Computed values

[r²SCAN + T-matrix and Boltzmann transport] beta-SiC, Sb(Si) defect, q = +1, defect density 1×10²⁰ cm⁻³, without phonon-carrier scattering (remark: this method missed its lab check on dopants that give free carriers; the defect's scattering is probably a little low; may not be converged in the phonon mesh): lattice thermal conductivity at 300 K (free paths limited by boundaries to 20 nm) = 30.6 W/(m K), lattice thermal conductivity at 300 K (free paths limited by boundaries to 100 nm) = 67.0 W/(m K), lattice thermal conductivity at 300 K (free paths limited by boundaries to 1000 nm) = 106 W/(m K)
[RPBE-D3//r²SCAN+rVV10] atomic O adsorbed on fluorinated monoclinic ZrO2(-111), with 18.0 F per nm², coverage 0.75 per nm² (remark: not checked against measurements; the surface is metastable, as it has a lower form; a bond of the surface opens): adsorption energy (negative if bound) = -1.73 eV, adsorption energy (against half a free O2 molecule) = 1.16 eV